r2SCAN+rVV10 gives a free-standing (001) slab of polar orthorhombic (Pca21) HfO2 with 6 cation layers (polar axis c, 1×2 cell, with 2 × (OH⁻ added on the positive face and H⁺ added on the negative face), doped with 1 Ta for Hf and 1 N for O per 52 Å² cell, dopants in the middle layers) (remark: not checked against measurements) a solution energy (taking up monoclinic TaON and giving off monoclinic HfO2) of 0.525 eV per Ta.